When orthorhombic CaBr2 is calculated with GW (G0W0 from PBE), the calculated direct band gap is 6.862 eV.
When BaTeF6 (space group Fdd2) (+1% uniaxial strain along [010]) is calculated with HSE06@PBE, the calculated direct band gap is 7.174 eV.
We ran RPBE on rhombohedral PdAu2In3 (space group R3m) (at p = 2 GPa) and found that its mean density of states in a window of roughly ±0.2 eV centred on E_F is 0.383 states/eV per atom.
We ran LDA on tetragonal TlAlSb2 (space group P-4m2) (remark: doubtful) and found that its arithmetic mean of the Voigt and Reuss shear moduli is 18.85 GPa, its Hill-averaged Young's modulus is 49.85 GPa, its elastic tensor component C11 is 67.00 GPa, its elastic tensor component C12 is 37.96 GPa, its elastic tensor component C13 is 36.88 GPa and its elastic tensor component C33 is 64.17 GPa.
When half-Heusler HfPdSn (space group F-43m) is calculated with r²SCAN, the average electron effective mass is 0.53 mₑ.
When trigonal Cu2CdSnO4 (space group P-3m1) (+1.5% biaxial strain parallel to (0001), zero out-of-plane strain) is calculated with LDA, the spin polarisation in the vicinity of the Fermi level is -26.82 % and the maximum local spin moment is 0.152 μ_B.
We ran PBE on cubic RhCo (space group Fd-3m) and found that its mean density of states in a window of roughly ±0.4 eV centred on E_F is 1.314 states/eV per atom, its spin polarisation in the vicinity of the Fermi level is -30.05 % and its maximum local spin moment is 1.860 μ_B.
We ran HSE06@PBE on a free-standing 2D crystal of Pt3TeSSe4 (uniaxial ε = -0.8% along the shortest lattice translation) and found that its calculated band gap E_g is 1.51 eV.
We ran PBE on tetragonal Ag2Hf2O5 (space group P4/mmm) (remark: doubtful) and found that its mean density of states in a window of roughly ±0.2 eV centred on E_F is 0.055 states/eV per atom.
When orthorhombic AuAg3 (space group Cmmm) (+1.2% [010]/[100] shear strain) is calculated with LDA, the mean NN distance is 2.829 angstrom, the minimum first-shell distance around Au is 2.829 angstrom and the maximum distance from Au to its first-shell neighbors is 2.853 angstrom.
We ran PBEsol on SiO2 (space group P212121) and found that its lowest ω_opt(Γ) (< 0 if imaginary) is 27.93 cm^-1, its average high-frequency dielectric constant is 2.255 and its mean long-wavelength refractive index is 1.502. As measured, SiO2 (amorphous) has an electronic permittivity of 2.13 (293 K, square of refractive index). As measured, SiO2 (quartz, P3121) has a refractive index of 1.553 (at 589.3 nm, 293 K).
When rhombohedral Cd2AsI (space group R-3m) is calculated with PBE, the mean density of states in a window of roughly ±0.2 eV centred on E_F is 0.238 states/eV per atom and the mean Fermi velocity ⟨v_F⟩ is 5.698 10⁵ m/s.
When tetragonal LuTaS4 (space group P-4m2) is calculated with PBEsol, the atomic volume is 19.8 Å³/atom.
We ran LDA on carobbiite (KF) (+0.8% isotropic strain within the (001) plane) and found that its elastic strain energy is 0.332 meV per atom and its avg. in-plane stress (+ = tension) is 0.810 GPa.
We ran SevenNet-0 (machine-learned potential) on trigonal RuCoNiAl6 (space group P3m1) and found that its atomic volume is 15.7 Å³/atom.
When PdAu (space group R-3m) (+2.25% biaxial strain in the (0001) plane) is calculated with EAM (force field), the elastic strain energy is 9.765 meV per atom and the avg. in-plane stress (+ = tension) is 4.147 GPa.
We ran PBEsol on tetragonal Ba3ZrHf2O9 (space group P4/mmm) and found that its ΔH_f is -3.41 eV/atom.
When rhombohedral Sb (space group R-3m) (+4.5% shear strain between [0001] and [1-100]) is calculated with r²SCAN, the calculated band gap E_g is 0.00 eV. In the lab, unstrained Sb (amorphous) shows a band gap of 0.1 eV.
We ran SevenNet-0 (machine-learned potential) on tetragonal TiVO4 (space group I-4m2) (starting structure Pmn2_1) and found that its energy relative to the Pmc21 phase is -4.69 meV per atom.
We ran PBE on monoclinic Pt3Cd3SnSb (space group Pm) (-2% isotropic strain within the (100) plane) and found that its cell parameter a is 6.840 angstrom, its b is 3.713 angstrom, its c lattice constant is 6.626 angstrom, its mass per unit volume is 11.48 g/cm³, its mean NN distance is 2.721 angstrom and its minimum first-shell distance around Sn is 2.630 angstrom.
We ran PET-OMat-S (machine-learned potential) on a sheet of Nb3Se2S4 and found that its in-plane ⟨Y_2D⟩ is 63.13 N/m.
When trigonal Ge7C (space group P3m1) is calculated with r2SCAN+rVV10, the mean density of states in a window of roughly ±0.4 eV centred on E_F is 0.097 states/eV per atom.
When orthorhombic HfTiN (space group Cmmm) (-1.5% [100] uniaxial strain) is calculated with optB88-vdW, the atomic volume is 13.7 Å³/atom.
We ran PET-MAD-S 1.6 (machine-learned potential) on a free-standing 2D crystal of LuLaTe6 (+1.5% in-plane biaxial strain) and found that its elastic strain energy is 5.644 meV per atom and its average in-plane stress (tensile positive) is 2.410 N/m.